Task: estimate the hybrid DFT (HSE06) result for ZrSi2C3 (Imm2).
Answer: calculated direct band gap 1.115 eV

Task: estimate the DFT (r2SCAN) result for Sc<sub>3</sub>In<sub>3</sub>Ga<sub>2</sub>N<sub>8</sub> (P2/m) (-1.2% biaxial strain parallel to (010)).
Answer: calculated direct band gap 2.063 eV

Experiment gives unstrained SiC (cubic, F-43m) a smallest direct gap of 6.0 eV (300 K).
Task: estimate the PBEsol+D3(BJ) result for 2H-SiC (+4.5% shear deformation between [11-20] and [1-100]).
Answer: calculated direct band gap 3.679 eV

Q: What does HSEsol give for Cd8S3Se5 (R3m)?
A: The calculated direct band gap is 1.479 eV.

Q: What does hybrid DFT (HSE06) give for SrMg<sub>2</sub>Sb<sub>2</sub> (I4/mmm)?
A: The calculated direct band gap is 1.378 eV and the median photon energy hν for optical transitions is 3.756 eV.

Task: estimate the evGW0@PBEsol result for Ca<sub>2</sub>PbBr<sub>6</sub> (C2/m) (+1.2% biaxial strain parallel to (001)).
Answer: calculated direct band gap 5.075 eV

Task: estimate the DFT (r2SCAN) result for antifluorite K<sub>2</sub>S (uniaxial strain ε = +2% along [111]).
Answer: calculated direct band gap 2.935 eV

Q: What does TPSSh give for MgTiRhGa (F-43m)?
A: The calculated direct band gap is 1.758 eV.

Task: estimate the DFT (r2SCAN) result for WSCl<sub>4</sub> (P-1).
Answer: calculated direct band gap 2.059 eV

Q: What does DFT (PBEsol) give for BeInAlTeSe<sub>3</sub> (P1)?
A: The calculated direct band gap is 1.216 eV.

Q: What does TPSSh give for Sc3InO6 (R-3)?
A: The calculated direct band gap is 5.228 eV.

Task: estimate the DD-RSH-CAM result for Li<sub>6</sub>NBr<sub>3</sub> (P-3m1) (at the lattice parameters of Li<sub>6</sub>NCl<sub>3</sub>).
Answer: calculated direct band gap 4.603 eV